Calculated properties

optB88-vdW//r2SCAN+rVV10 run on amorphous MoO3 with 4.1 OH per nm² (a model of molybdenum's native oxide), reaction HfCpCl3 → Hf(C5H5)Cl2* + Cl* (HfCpCl3 = trichloro(cyclopentadienyl)hafnium), 1.46 nm² cell (remark: not checked against measurements; one patch of a glass that a learned potential made) finished: reaction energy before product desorption, relative to the separated reactants = -1.11 eV
rev-vdW-DF2 run on SiCl3I adsorbed on C49 TiSi2(021) with Si termination (a < c < b setting) finished: max. Cl-Si bond length (adsorbate) = 2.05 Å, Si–I bond length in the adsorbate = 2.44 Å
rev-vdW-DF2//r2SCAN+rVV10 run on amorphous SiO2 with a surface OH concentration of 4.1 × 10¹⁴ cm⁻², etch step (*O)3SiF + H2S(g) → (*O)2SiF(SH) + *OH (H2S breaking the Si-O back bond), Si center, neighbors before reaction F (1.58 Å), O (1.60 Å), O (1.61 Å) and O (1.63 Å), scission of the 1.63 Å bond, 1.45 nm² cell (remark: not checked against measurements; one patch of a glass that a learned potential made; one site of one small amorphous model; the reference surface relaxed to a lower form; the surface is metastable, as it has a lower form) finished: initial-state adsorption energy E_ad (negative for binding) = -0.41 eV, energy of reaction (infinitely separated reactants to product) = -0.42 eV
r2SCAN+rVV10 run on rutile TiO2 with 2 Al for Ti and 1 O vacancy in 16 formula units, lowest arrangement found, (001) film clamped to the lattice of RuO2, space group Fmm2, the ideal rutile cell's axes a ≤ b (remark: not checked against measurements; the rutile cell can't hold a distortion that may lower it; functionals disagree on whether it's polar; the cell is polar, so this may be a frozen ferroelectric's response; undoped rutile TiO2 comes out much too soft; includes local shifts around the defects) finished: polarization P from ionic displacements and formal charges = 7.4 μC/cm²
binary-encounter-Bethe (BEB) theory on Hartree-Fock orbitals with an ωB97M-V threshold run on gaseous CrCp, name: (cyclopentadienyl)chromium (remark: not checked against measurements; Hartree-Fock's electronic state may differ from DFT's) finished: total electron impact ionisation cross-section at 50 eV = 13.7 Å², total electron impact ionisation cross-section at 70 eV = 14.3 Å², total electron impact ionisation cross-section at 100 eV = 13.9 Å², total electron impact ionisation cross-section at 200 eV = 11.1 Å², total electron impact ionisation cross-section at 500 eV = 6.61 Å², total electron impact ionisation cross-section at 1000 eV = 4.04 Å²
HSE06 + a hydrogenic model with r2SCAN's band mass run on cubic Mg1 Se8 Zn7 (F-43m, #216), La_Mg defect, atomically ordered alloy (remark: less sure for a partly filled d or f shell; the host's gap may be too narrow; this method missed its lab check) finished: (0/+) level relative to the valence band maximum = 2.47 eV, (0/+) level's depth below the conduction band minimum = 0.02 eV
r2SCAN+rVV10 run on a shorted capacitor of wurtzite Al0.67Sc0.33N (0001) between Ir(111) electrodes, 8 cation planes thick, ordered alloy with zigzag chains of the rarer cation, fcc Ir strained to fit the film, abrupt single-domain model, planes counted from the interface that the polarization points away from (remark: not checked against measurements) finished: out-of-plane polar displacement of cations relative to anions in cation layer 7 = 0.53 Å, out-of-plane polar displacement of cations relative to anions in cation layer 8 = 0.55 Å
harmonic transition-state theory on RPBE//rev-vdW-DF2 run on H transfer to the surface, BH2OC(CF3)(CHC(CF3)(O))* → BHOC(CF3)(CHC(CF3)(O))* + H*, on Rh(211) finished: log10 of the forward rate constant in s⁻¹ at 200 °C = 13.0, log10 of the forward rate constant in s⁻¹ at 300 °C = 13.1, log10 of the forward rate constant in s⁻¹ at 400 °C = 13.1, log10 of the reverse reaction rate per site in s⁻¹ at unit coverages and 300 °C = 7.4, base-10 logarithm of the reactive sticking coefficient at 300 °C = -0.1
rev-vdW-DF2 on r2SCAN+rVV10 geometries run on lone Ru adatom on a suspended h-BN sheet, one layer thick, with a tetravacancy of one N and its three neighbours, its 6 edge atoms each saturated with one H (remark: not checked against measurements; assumes that the spin changes freely) finished: penetration barrier through the sheet from the landing site = 0.50 eV
PBE0-D3(BJ) run on gaseous GaCl2(hmds), hmds: bis(trimethylsilyl)amido finished: Ga-Cl bond distance, center to ligand = 2.127 Å, Ga-N bond distance, center to ligand = 1.810 Å, IAO partial charge of the central Ga atom = 0.88 e, net Bader charge on the Ga center = 1.65 e
B3LYP-D4/C-PCM run on the third transition state in the aqueous cleavage of the Si-O bond of Si(OH)2F-OSiH3 (a cluster model of SiO2) by NH2OH (by its O), 3 further explicit waters, etchant at 1 mol/L, associative path; at this point: Si-O breaks finished: Si–O_LG distance (LG: leaving group) = 2.287 Å, imag. freq. (abs. value) = 148 cm-1
one-shot HSE06 on r2SCAN+rVV10 orbitals and geometries run on a free-standing (111) film of 5 cation layers cut from monoclinic (P21/c) Hf0.5Zr0.5O2, Hf and Zr in alternate planes, with 1 HCl taken up on each face per 49 Å² cell (remark: not checked against measurements) finished: surface energy (mean of both faces, relative to the crystal and free HCl at 0 K) = 0.72 J m-2, energy above the monoclinic bulk (space group P21/c), with HCl referenced to the free molecule at 0 K = 219.1 meV per cation, adsorption energy per HCl relative to the bare film (negative if favorable) = -1.765 eV
DFT (r2SCAN) run on B on Ti's site in amorphous TiN, mean over sites (remark: not checked against measurements; a learned potential made the glass; some hops differ from the host atom's; sites were chosen for an easy hop of the host's atom) finished: E_bind to an adjacent Ti vacancy (> 0 for attraction) = 0.56 eV, ΔQ relative to Ti self-diffusion (ΔE_m − E_b, vacancy mechanism, E_b > 0 for attraction) = -0.39 eV
PBEsol ΔSCF on r2SCAN+rVV10 geometries run on monoclinic ZrO2(001) hydroxylated to 7.5 bridged OH groups/nm², surface O atom (bonded to H and 2 Zr; level with the surface's top heavy atom; one of 4 alike) (remark: its lab check passed, but had no case like this) finished: O 1s CEBE (vs. vacuum, calibrated to one measured line) = 536.27 eV, O 1s core-level shift with respect to the substrate line = 1.13 eV
DFT (r2SCAN) run on a-InGaZnO4 (low density, 5.53 g/cc), O atom (bonded to 2 In and 1 Ga; to 3 In and 1 Ga without the defect; 2.71 Å from the defect) at an O vacancy holding one H (charge -1; as H on metal; the missing O was bonded to 3 In and 1 Ga; nearest metals Ga at 1.9 Å, In at 2.6 Å, In at 2.7 Å, In at 3.1 Å and Ga at 3.2 Å) (remark: not checked against measurements; a learned potential made the glass; metals trap two of the electrons, and in HSE06 such forms are almost never as stable as charge +1; includes a lasting rearrangement of the glass; without the cell's charged background, about 0.2 eV higher per unit of positive charge; with the core hole its sign may differ) finished: initial-state oxygen 1s core-electron binding energy minus its mean value in the film without defects = -0.17 eV, initial-state O 1s core-level binding energy shift relative to the same atom in the defect-free structure = -0.37 eV
RPBE//r2SCAN+rVV10 run on Cl-covered monoclinic HfO2(-111), 9.2 Cl atoms/nm², ligand transfer Cl* + Sn(acac)2 → acac* + SnCl(acac), which hands acac to a top Hf atom (originally bonded to 4 O and 3 Cl), surface area of 1.31 nm² per cell (remark: r2SCAN+rVV10 missed its lab check on barriers; a lower path may exist; includes the strain of a crowded layer; the saddle may be that of another motion) finished: activation energy from the adsorbed state = 2.31 eV, saddle-point energy relative to the separated reactants = 2.85 eV, effective barrier including desorption, defined as the largest rise from any state to a later state = 2.85 eV
harmonic transition-state theory on rev-vdW-DF2 run on the reaction CH3OH* → CH3* + OH* on Si-terminated MnP-type RhSi(011) (axes b < a < c) (remark: this method missed its lab check on barriers; a structure isn't fully relaxed) finished: log10 of the forward rate constant in s⁻¹ at 200 °C = 2.6, log10 of the forward rate constant in s⁻¹ at 300 °C = 4.5, log10 of the forward rate constant in s⁻¹ at 400 °C = 5.8, log10 of the reverse reaction rate per site in s⁻¹ at unit coverages and 300 °C = -11.2, base-10 logarithm of the reactive sticking coefficient at 300 °C = -4.4
RPBE//rev-vdW-DF2 run on CH3CH2CHC adsorbed on Si-terminated NbSi2(10-12) (remark: the same calculation in rev-vdW-DF2 missed its lab check) finished: ΔE_form (ref. CH4(g) and H2(g)) = 4.15 eV
LAK on r2SCAN geometries run on InAs (F-43m) with Se on 1.56% of the As sites (2.8×10²⁰ cm⁻³), periodic array of neutral dopants, at the undoped r2SCAN+rVV10 lattice, no spin-orbit coupling (remark: the same calculation in HSE06 missed its lab check; the sampled k-points may miss some valleys) finished: Fermi level with the valence band maximum set to zero = 1.648 eV, blue shift of the absorption edge = 1.140 eV, optical effective mass of electrons m*_opt = 0.246 m0, unscreened free-carrier plasma energy = 1.25 eV
RPBE//rev-vdW-DF2 run on NiI2* on Si-terminated NiSi2(111) (remark: the same calculation in rev-vdW-DF2 missed its lab check on binding energies) finished: ΔG of adsorption at 200 °C and a pressure of 10 Pa, harmonic adsorbate model = -1.05 eV, ΔG of adsorption at 300 °C and a pressure of 10 Pa, harmonic adsorbate model = -0.78 eV, ΔG of adsorption at 400 °C and a pressure of 10 Pa, harmonic adsorbate model = -0.51 eV
r2SCAN+rVV10 run on β-Si3N4(0001) surface terminated with 6.0 NH2 and 6.0 NH per nm², band of the symmetric N-H stretch of weakly hydrogen-bonded NH2 bonded to Si (5 modes per cell) at the reacting site before the step Mo(CO)6 → Mo(CO)5* + CO, in-plane cell area of 1.5 nm² (remark: not checked against measurements) finished: infrared intensity per cell for polarization perpendicular to the surface = 0.0 km/mol
ωB97X-D3(BJ) run on the transition state of the gas-phase reaction Hf(CH3)2Cp2 + C6H5OH → Hf(OC6H5)(CH3)Cp2 + CH4, singlet path; second reactant: a molecular model of a phenolic hydroxyl; surface modeled: an oxidised carbon mask, or a resist finished: unsigned imaginary frequency ν_i = 726 cm-1, Hirshfeld charge of the first reactant fragment = 0.04 e
r2SCAN+rVV10 on rescaled r2SCAN geometries run on TiAl (P4/mmm), S trapped at a vacancy of Al, S next to 8 Ti and 4 Al, including the vacancy's formation, S taken from S2 gas, removed Al referred to the pure element (remark: not checked against measurements; run without spin, though r2SCAN would give the crystal moments) finished: dissolution energy neglecting zero-point vibrations = -0.55 eV, solution energy E_sol with r²SCAN ZPE = -0.55 eV
ωB97M-V//ωB97X-D3(BJ) run on gas-phase negative ion formation via e⁻ + PO2F → POF⁻ + O (remark: not checked against measurements) finished: reaction threshold energy from thermochemistry at 0 K = 3.91 eV
HSE06 on r2SCAN geometries run on a-In–Ga–Zn–O with cation ratio In:Ga:Zn = 3:1:1, H atom (of a hydroxyl; nearest O at 0.988 and 1.73 Å; its O has Zn at 1.97 Å (which has 4 O), In at 2.20 Å (6 O)) at interstitial H (charge +1; as a hydroxyl; nearest metals Zn at 2.4 Å, In at 2.6 Å, Ga at 2.7 Å, In at 3.1 Å and In at 3.1 Å) (remark: such values missed their lab check, which had only other elements; a learned potential made the glass) finished: quadrupolar coupling C_Q(²H) = 0.225 MHz, electric-field-gradient (EFG) asymmetry η = 0.03
DFT (r2SCAN) run on amorphous In-Ga-Zn oxide (In:Ga:Zn = 2:3:1), 14 O atoms (those within 4 Å of the defect) at an O vacancy holding one H (charge +1; as H on metal; the missing O was bonded to 1 In, 2 Ga and 1 Zn; nearest metals Ga at 2.0 Å, Ga at 2.2 Å, Zn at 2.2 Å, In at 2.6 Å and Ga at 2.9 Å) (remark: not checked against measurements; a learned potential made the glass; includes a lasting rearrangement of the glass; without the cell's charged background, about 0.2 eV higher per unit of positive charge) finished: mean O 1s binding energy shift in the initial-state approximation, relative to the same atoms without the defect = 0.39 eV
PBEsol on r2SCAN geometries run on tetragonal Si2 W1 (I4/mmm, #139), interstitial Au diffusion (remark: not checked against measurements; may not be converged with the cell's size) finished: E_sol of Au at the highest saddle point (μ_Au = E_bulk) = 7.82 eV
r2SCAN+rVV10 run on polar orthorhombic (Pca21) Hf0.5Zr0.5O2 with Ba on 3.12% of the cation sites and compensating vacancies on 1.56% of the O sites, (111) film at 0% biaxial strain, one quasi-random Zr16Hf15BaO63 cell finished: average Born effective charge of Ba = 2.86 e, average Born effective charge of Hf = 5.24 e, average Born effective charge of Zr = 5.30 e, average Born effective charge of O = -2.64 e
PBEsol on HSE06 geometries run on cubic Mg1 O1 (Fm-3m, #225), V_Mg–V_Mg, charge -2, spin 1, about D2h symmetry, nucleus: Mg with 6 O at 2.01 to 2.16 Å, 2.04 Å from the atom with the most spin, mean of 4 alike finished: ²⁵Mg quadrupolar coupling constant C_Q = -3.02 MHz, Voronoi atomic spin population ρ = 0.001 electrons
B2GP-PLYP-D3(BJ)//ωB97X-D3(BJ) run on gaseous SiBr2I, name: dibromoiodosilyl radical (remark: not checked against measurements) finished: vertical IP = 8.36 eV, VEA = 2.14 eV, adiabatic EA = 3.09 eV, anion VDE = 3.68 eV
rev-vdW-DF2 on r2SCAN+rVV10 geometries run on methyl-terminated OSG (SiCOH) with Me/Si = 1.0 (Si22C22O33H66 cell), reaction Si-CH3 + HCl → Si-Cl + CH4 of one molecule with one Si-CH3 bond, minimum over the sampled bonds of this type (remark: barely checked against measurements; the glass is a bond-switching model; probably about 0.2 eV too low, to judge by coupled cluster on molecules) finished: reaction barrier measured from the free molecule and the empty glass = 1.15 eV
DFT (r2SCAN) run on CsTe2O6 (Fd-3m), r2SCAN structure (remark: its Fermi surface is small, so slight doping could change this greatly) finished: ballistic conductance per unit area across the (001) plane = 0.0448 ×10¹⁵ S/m², ballistic conductance per unit area across the (110) plane = 0.0492 ×10¹⁵ S/m², ballistic conductance per unit area across the (111) plane = 0.0509 ×10¹⁵ S/m²